When Pt3Ag2Cu (#164) (-1% [11-20] uniaxial strain) is calculated with OFR2, the N(E) within ~0.2 eV of EF is 0.420 states/eV per atom.
We ran r²SCAN on ordered Sr0.5Ca0.5PbO3 (#26) and found that its minimum optical phonon frequency ω_min at the Γ point (imaginary modes negative) is 58.09 cm-1.
We ran rVV10 on GeGa2Te4 (#166) and found that its E_f is -0.14 eV atom⁻¹.
When AgH3N3C3O3Cl (#160) is calculated with GGA-PBEsol, the GH is 3.54 GPa, the modulus of elasticity (Hill average) is 9.80 GPa, the second-order elastic constant C11 is 41.53 GPa, the second-order elastic constant C12 is 25.80 GPa and the second-order elastic constant C13 is 4.71 GPa.
When ordered Hg0.4Cd0.6S0.6Te0.4 (#160) is calculated with HSE, the mean atomic volume is 29.3 Å³/atom.
When HgTe (P42/mnm) (+0.5% biaxial strain in the (001) plane) is calculated with optPBE-vdW, the minimum optical phonon frequency ω_min at the Γ point (imaginary modes negative) is -26.35 cm-1.
We ran HSE on Al4CN2O (#121) (remark: doubtful: it includes the strain energy of another functional's geometry) and found that its E_f is -1.43 eV atom⁻¹.
When LiIrAs2O6 (#146) is calculated with r²SCAN, the E_f is -1.23 eV atom⁻¹.
When Ta3AlC2 (#194) (+1.5% [0001] uniaxial strain, lateral dimensions fixed) is calculated with PET-OMAD-S (machine-learned potential), the minimum optical phonon frequency ω_min at the Γ point (imaginary modes negative) is 45.03 cm-1.
We ran r²SCAN on LaAgCu4 (#216) and found that its electron-phonon coupling strength λ is 0.284 and its electron mean free path λ (300 K) is 8.114 nm.
When Sr2AlO3H (I4mm) (+1.5% biaxial strain in the (110) plane) is calculated with GGA-PBEsol, the ε(0) is 12.8.
When 2H-SnS2 (#164) is calculated with HSE06+D3(BJ) (remark: doubtful: it includes the strain energy of another functional's geometry), the E_f is -0.62 eV atom⁻¹. Measurements on SnS2 (P-3m1) find a formation enthalpy of -40 kcal/mol (berndtite).